Computed values

formula & case & functional & remark & result \\
\hline
Si₀.₅Ge₀.₅(100) surface with OH on the Si atom and H on the Ge atom of every dimer, on alternating sides of the dimer row & etch step (*Ge)(*GeH)(*Si)Si(OH) + HF(g) → (*Ge)(*Si)SiF(OH) + *GeH2 (HF breaking the Si-Ge dimer bond), at the Si that starts bonded to O at 1.66, Si at 2.36, Ge at 2.40 and Ge at 2.46 Å, whose 2.46 Å bond breaks, 1.22 nm² cell & r2SCAN+rVV10 & one random arrangement of the alloy & zero-point correction to the activation barrier (from the adsorbed state) -0.10 eV; zero-point correction to the transition-state energy (relative to the separated reactants) -0.01 eV; zero-point correction to the adsorption energy before reaction 0.09 eV; zero-point correction to the reaction energy (from the separated reactants to the product) 0.04 eV \\
amorphous phase of In-Ga-Zn-O with 2:1:1 cation stoichiometry & Zn atom (bonded to 5 O at 1.98 to 2.20 Å), defect-free, quenched sample 4 & r²SCAN & such values missed their lab check; a learned potential made the glass & quadrupole coupling C_Q of ⁶⁷Zn -19.3 MHz; field-gradient asymmetry η 0.89 \\
Zn-site-doped ZnO (P63mc, [Ca]/([Ca]+[Zn]) = 6.25%, N_Ca = 2.6×10²¹ cm⁻³) & periodic array of neutral dopants, at the undoped r2SCAN lattice, no spin-orbit coupling & TASK on r2SCAN geometries & not checked against measurements & number of free carriers per dopant in the host's bands 0.00 \\
the gas-phase ion-pair formation e⁻ + IrF(CO) → IrF⁻ + CO⁺ + e⁻ & - & B2GP-PLYP-D3(BJ)//ωB97X-D3(BJ) & not checked against measurements & thermochemical threshold energy at 0 K 15.23 eV \\
layer of C adatoms on the (110) surface of RhAl with mixed Al-Rh termination & 1.01 nm² cell & RPBE//rev-vdW-DF2 & not checked against measurements; the surface itself rearranges; may be far too high, as forms that rebuild the surface were set aside & mean formation energy per adsorbate (9.9 per nm², against CH4(g) and H2(g)) 3.77 eV \\
gaseous CoFCl2 & name: dichlorofluorocobalt & ωB97M-V//ωB97X-D3(BJ) & - & ground-state spin multiplicity 5 \\
(NH₂ + H)/Si(100)-(2×1) (1 NH₂ and 1 H per dimer, all NH₂ on the same side of the row) & reaction Si-H* + SiMe3(NMe2) → Si-SiMe3* + HNMe2 (SiMe3(NMe2) = (dimethylamino)trimethylsilane), 1.18 nm² cell, gas at 10 Pa & transition-state theory on rev-vdW-DF2//r2SCAN+rVV10 & this method missed its lab check on sticking probabilities; a higher saddle may lie on the way; the saddle covers only part of the step; with estimated vibrations & log10 of the rate constant of the reaction from the adsorbed state in s⁻¹ (250 °C) -3.9 \\
a free-standing (111) film of 5 cation layers cut from polar orthorhombic (Pca21) Hf0.5Zr0.5O2 & polar axis c, Hf and Zr in alternate planes, with 4 × (O replaced by NH) on each face per 45 Å² cell & r2SCAN+rVV10 & not checked against measurements; sensitive to the arrangement of H & vacuum level at the polarization's positive face minus that at its negative face -1.72 eV; change in ionisation energy from the bare film (from the bulk band edge, mean of both faces) -1.68 eV \\